DFT results

tetragonal YAu<sub>2</sub>Al<sub>2</sub> (space group I4/mmm, no. 139), neutral vacant Al site, 25-atom cell | r²SCAN | average outward displacement of the defect's nearest neighbors -0.044 angstrom | maximum host-atom displacement 0.087 angstrom
tetragonal Ti<sub>2</sub>VSi<sub>2</sub> (space group P4/mbm, no. 127), As on the Si site, 1 in 12 | LDA (remark: doubtful: it includes the strain energy of another functional's geometry) | substitution energy -0.21 eV
tetragonal IrNiCu<sub>4</sub>(101) slab (space group P4/mmm, no. 123), 10.1 Å film | SevenNet-l3i5 (machine-learned potential) | surface formation energy 1.91 J/m2
rock-salt CrN (space group Fm-3m), Si substituting for Cr, 1 in 16 | LDA (remark: not the ground state) | density of states N(E) averaged over approximately E<sub>F</sub> ± 0.4 eV 1.042 states/eV per atom | spin polarization near E<sub>F</sub> 37.79 % | largest local magnetic moment (spin contribution) 1.559 μB
Co2AlSi2 (space group P-3m1), Pd substituting for Al, 1 in 6 | r²SCAN | lattice parameter a 3.918 angstrom | unit-cell edge length c 4.580 angstrom | average distance from the dopant site to its 6 nearest neighbors 2.437 angstrom | per-atom volume change ΔV/V<sub>0</sub> 1.205 %
B20 RuGe (space group P213), Mn substituting for Ru, 1 in 16 | SCAN+rVV10 (remark: doubtful: the moment doesn't fit the electron count, so bands are partly filled on this k-mesh) | total spin moment m<sub>s</sub> of the cell 4.671 μB | largest local magnetic moment (spin contribution) 3.760 μB
trigonal TaWSe<sub>2</sub>Te<sub>2</sub> (space group P3m1, no. 156), neutral vacant Ta site (next to 6 Se), 36-atom cell | HSE (remark: doubtful: the cells may differ in a second way, such as a distortion that only some of them made, so their differences needn't come from the stated change) | density of states N(E) averaged over approximately E<sub>F</sub> ± 0.4 eV 0.305 states/eV per atom
orthorhombic indium monosulfide (space group Pnnm, no. 58), Rh on the In site, 12.5% Rh | PBEsol+DMFT | largest long-lived d-shell local moment in the paramagnetic state 0.188 μB | maximum equal-time d-shell moment 1.224 μB
tetragonal Cd<sub>2</sub>GeSiP<sub>4</sub> (space group I-4, no. 82) | HSE | isotropic shear modulus μ (Hill approximation) 41.78 GPa | aggregate Young's modulus Y (VRH) 106.6 GPa | elastic modulus C<sub>11</sub> 121.6 GPa | elastic modulus C<sub>12</sub> 57.03 GPa | elastic modulus C<sub>13</sub> 62.34 GPa | elastic modulus C<sub>33</sub> 106.6 GPa
SrSnO3 (space group Imma), Ti substituting for Sr, 1 in 8 | HISS | theoretical widest DOS gap near the Fermi level E<sub>F</sub> 2.438 eV | theoretical electronic gap between occupied and empty levels 1.785 eV; vs observed: undoped SrSnO3 (perovskite, Pnma): optical gap = 4.06 eV
trigonal Ru<sub>2</sub>CoAl<sub>3</sub>(10-10) slab (space group P-3m1, no. 164), 10.8 Å film | MACE-MPA-0 (machine-learned potential) | surface formation energy 2.57 J/m2
tetragonal lithium peroxide (space group P4<sub>2</sub>/mnm, no. 136), neutral interstitial H, 32-atom cell | r2SCAN+D3(BJ) | largest local magnetic moment (spin contribution) 0.151 μB
tetragonal Fe<sub>2</sub>PdNi(100) slab (space group I4/mmm, no. 139), 3.6 Å film | HSE | theoretical band gap E<sub>g</sub> 0.00 eV
LaAuGe (space group P-6m2), (11-20) surface, 8.8 Å film | HSE | work function 3.52 eV
Sc3Co2Zn (space group P4/mmm), (110) surface, 8.7 Å film | r²SCAN | work function 3.75 eV
monoclinic Tl<sub>3</sub>SeF(010) slab (space group P2<sub>1</sub>/m, no. 11), 8.5 Å film | BEEF-vdW | theoretical band gap E<sub>g</sub> 1.72 eV
CrSi2-type niobium digermanide(0001) slab, 6.8 Å film | PBEsol+DMFT | largest long-lived d-shell local moment in the paramagnetic state 0.195 μB | maximum equal-time d-shell moment 1.767 μB | quasiparticle mass enhancement 1.100
HgZn4Te5 (space group I-4m2), (100) surface, 6.5 Å film | HSEsol | theoretical minimum direct band gap 2.065 eV
orthorhombic La<sub>2</sub>Zn<sub>3</sub>AlGe<sub>4</sub> (space group C222, no. 21), Ni on the Ge site (site 1 of 3), 1 in 12 | GGA-PBEsol | substitution energy -0.67 eV
rhombohedral Hf<sub>2</sub>PtNiSi<sub>2</sub>(11-20) slab (space group R3m, no. 160), 6.3 Å film | HSE (remark: doubtful: the run may have ended in a false, metastable or unconverged electronic or spin state) | work function 4.15 eV
cubic CaLa<sub>3</sub>Se<sub>4</sub> (space group Pm-3m, no. 221), neutral interstitial Xe, 32-atom cell | GGA-PBEsol | density of states N(E) averaged over approximately E<sub>F</sub> ± 0.4 eV 0.490 states/eV per atom
orthorhombic HfTaV<sub>2</sub>Ge<sub>2</sub> (space group Cmcm, no. 63) | MACE-MPA-0 (machine-learned potential) | heat of formation -0.48 eV per atom
tetragonal Sc<sub>2</sub>ZrIn(100) slab (space group I4/mmm, no. 139), 8.8 Å film | GGA-PBEsol | work function 3.53 eV
Hf<sub>3</sub>Ti<sub>2</sub>Se<sub>8</sub>Te<sub>2</sub>, S on the Se site (site 1 of 8) in a sheet, 1 in 16 | HSE12s | theoretical electronic gap between occupied and empty levels 0.189 eV